DFT results

Calculations on Ba3Sr3Sb4As2 (P-62m, #189) with r2SCAN+rVV10 shifted to the HSE06 gap yield a direct absorption at 589 nm of 38 per μm. Calculations on a Mg antisite on the Cd site in ordered Mg0.25Cd0.75O (Pmmm, #47) (site 2t at 0.5 0.5 0.24, in the chemical-potential limit that minimizes its formation energy) with r2SCAN with HSE06 band edges yield a formation energy with Fermi level at valence band top (charge 0) of 0.12 eV. With r2SCAN+rVV10, we obtain for the 197Au Mössbauer resonance in AuSnBi2 (P4/nmm, #129) a quadrupole splitting (Au) of -1.36 mm/s, a field gradient Vzz (Au) of -12.9 ×10²¹ V/m² and a field gradient's asymmetry (Au) of 0.04. Calculations on C24H12B2N4S4 (P-1, #2) with r2SCAN+rVV10 shifted to the HSE06 gap yield a direct absorption at 589 nm of 32 per μm. Calculations on amorphous (Al2O3)0.446(SiO2)0.323(La2O3)0.092(BaO)0.138 with r2SCAN+U with HSE06's shift (remark: a learned potential made the glass) yield a computed Tauc gap of 6.024 eV and a refractive index at 633 nm of 1.691. With DFT-r2SCAN, we obtain for BiNiIn2O6 (R3, #146) a Curie temperature of 96 K, a mean field temperature of 120 K, a Curie Weiss temperature of 120 K, a magnon bandwidth of 68 meV, a spin wave stiffness of 280 meV Å² and an exchange stiffness of 1.1 pJ/m. Calculations on SrCuHg2F8 (P-1, #2) with r2SCAN+U yield a field gradient Vzz (Hg) of -8.34 ×10²¹ V/m², a field gradient's asymmetry (Hg) of 0.49, a quadrupole coupling size (Hg) of 78.1 MHz and a highest NQR line (Hg) of 40.6 MHz. With DFT-r2SCAN, we obtain for K3CeCd2O6 (C2/m, #12) a volume of 15.8 Å³ per atom. Calculations on hole carriers in FeRuTe4 (P2/m, #10) with HSE06+SOC yield a Seebeck coefficient at 300 K (doping 1e+18 per cm³) of 416 μV/K, a Seebeck coefficient at 300 K (doping 1e+19 per cm³) of 224 μV/K, a Seebeck coefficient at 300 K (doping 1e+20 per cm³) of 77 μV/K and a Seebeck coefficient at 300 K (doping 1e+21 per cm³) of 21 μV/K. Calculations on Ga2Se2S (Cc, #9) with DFT-r2SCAN yield a rms displacement at 298 K (Ga, a) of 0.106 Å, a rms displacement at 298 K (Ga, b) of 0.104 Å, a rms displacement at 298 K (Ga, c) of 0.100 Å, a rms displacement at 298 K (Se, a) of 0.103 Å, a rms displacement at 298 K (Se, b) of 0.102 Å and a rms displacement at 298 K (Se, c) of 0.093 Å. Calculations on Sr3Ca2P3 (P63/mcm, #193) with r2SCAN+rVV10 yield a computed least direct gap of 0.91 eV. Calculations on rhombohedral Bi2Se3 (R-3m) with r2SCAN+SOC (remark: The undoped crystal's own electrons and holes change the coefficient by 10 μV/K or more up to 10¹⁸ per cm³ at 300 K, up to 10¹⁹ at 600 K and up to 10²⁰ at 900 K, and the second set's often at heavier doping and lower temperature too. Those values, of which some even have their sign reversed, hang on the gap, and on giving electrons and holes the same relaxation time. r2SCAN usually makes a gap too narrow. HSE06 gives these bands a gap of 0.09 eV) yield a undoped Seebeck coefficient (a, 600 K) of -56 μV/K, a undoped Seebeck coefficient (a, 900 K) of -47 μV/K, a undoped Seebeck coefficient (c, 300 K) of 17 μV/K and a undoped Seebeck coefficient (c, 600 K) of 138 μV/K. With DFT-r2SCAN, we obtain for Ba2SrZn (P4/mmm, #123) a field gradient Vzz (Ba) of 1.50 ×10²¹ V/m², a quadrupole coupling size (Ba) of 8.54 MHz, a highest NQR line (Ba) of 4.27 MHz, a field gradient Vzz (Sr) of -2.39 ×10²¹ V/m², a quadrupole coupling size (Sr) of 17.6 MHz and a highest NQR line (Sr) of 2.94 MHz. Calculations on the ZnAs (010)/LaGaO3 (100) interface with r2SCAN+rVV10 with HSE06 band edges yield a valence offset (film less substrate) of 3.56 eV and a conduction offset (film less substrate) of -1.03 eV. Calculations on NbMn2Pt9 (P4/mmm, #123) with r2SCAN+SOC yield a magnetic anisotropy constant of -1.95 MJ/m³ and a magnetic anisotropy energy of -1.1 meV per magnetic atom. With r2SCAN with HSE06 band edges, we obtain for Fe at the Si position in BaSiN2 (Cmce, #64) a transition level above valence band (+2/+1) of 0.53 eV. With r2SCAN+SOC, we obtain for Ca2Mn2Ge2N (C2/m, #12) an orbital moments (spins along b, Mn) of 0.006 μB, an orbital moments (spins along b, Ge) of 0.001 μB, an orbital moments (spins along [304], Mn) of 0.009 μB and an orbital moments (spins along [304], Ge) of 0.003 μB. With r2SCAN+SOC, we obtain for Ba2CrHfO6 (I4/mmm, #139) an orbital moments (spins along c, Cr) of -0.004 μB. With DFT-r2SCAN, we obtain for a neutral Pt monovacancy in ScPdPtGa (F-43m, #216) (Pt-rich chemical potentials) (remark: ends as Pd on Pt's site beside a vacancy of Pd) a change of net moment of 0.0 μB. Calculations on CrMn2Ni9 (P4/mmm, #123) with r2SCAN+SOC yield an orbital moments (spins along c, Cr) of 0.009 μB, an orbital moments (spins along c, Mn) of 0.013 μB, an orbital moments (spins along a, Cr) of 0.009 μB and an orbital moments (spins along a, Mn) of 0.013 μB. Calculations on Tl2Pb2IrO6 (P-1) with DFT-r2SCAN yield a sizes of spin moments (with spin-orbit coupling, Ir) of 0.74 μB and a sizes of spin moments (with spin-orbit coupling, O) of 0.11 μB. Calculations on Nb at the Zr position in Sr6ZrO8 (Fm-3m, #225) (defect formation energy minimized over growth conditions) with r2SCAN with HSE06 band edges (remark: further charges may be stable) yield a formation energy with Fermi level in mid gap of -1.27 eV. Calculations on YMn2AlC (Cmcm, #63) with r2SCAN+SOC yield an orbital moments (spins along a, Y) of -0.001 μB, an orbital moments (spins along a, Mn) of 0.012 μB, an orbital moments (spins along a, C) of -0.002 μB, an orbital moments (spins along c, Y) of -0.003 μB, an orbital moments (spins along c, Mn) of 0.006 μB and an orbital moments (spins along c, C) of -0.003 μB. Calculations on MnInCl6 (C2) with r2SCAN+SOC yield an orbital moments (spins along [0.91 0 1], Mn) of -0.003 μB and an orbital moments (spins along b, Mn) of -0.004 μB. Calculations on Fe5Si (Cmmm) with r2SCAN+SOC yield a magnetic anisotropy constant of 0.86 MJ/m³, a magnetic anisotropy energy of 0.074 meV per magnetic atom, a magnetic anisotropy field of 1.0 T, a magnetic hardness parameter of 0.49 and a bound on the energy product of 876 kJ/m³. Calculations on Yb3Ga5O12 (Ia-3d, #230) (at a temperature of 600 K) with DFT-r2SCAN yield a frequency below which heat is carried in 100 nm grains (50%) of 48 cm-1 and a frequency below which heat is carried in 100 nm grains (90%) of 155 cm-1. With DFT-r2SCAN, we obtain for TiW2AlC2 (P63/mmc, #194) a least unscreened plasma energy over polarisations of 2.73 eV. Calculations on SmCuAl (P-62m, #189) with DFT-r2SCAN yield an energy above hull of 0.0 meV/atom. Calculations on the 193Ir Mössbauer resonance in Nb2IrSi2 (P4/mbm, #127) with DFT-r2SCAN yield a quadrupole splitting (Ir) of 0.00 mm/s, a field gradient Vzz (Ir) of -0.023 ×10²¹ V/m² and a field gradient's asymmetry (Ir) of 0.00. Calculations on a Zn interstitial in ordered Mg0.125Zn0.875O (Cm, #8) (defect formation energy minimized over growth conditions) with r2SCAN with HSE06 band edges (remark: further charges may be stable) yield a formation energy with Fermi level in mid gap of 0.93 eV. Calculations on Ba2InGaS5 (Cmc21) with r2SCAN+SOC yield a undoped Seebeck coefficient (a, 900 K) of -947 μV/K, a undoped Seebeck coefficient (b, 900 K) of 778 μV/K and a undoped Seebeck coefficient (c, 900 K) of -554 μV/K. With DFT-r2SCAN, we obtain for NiIrTe6 (R-3) a quadrupole coupling size (Ir) of 43.6 MHz and a highest NQR line (Ir) of 21.8 MHz.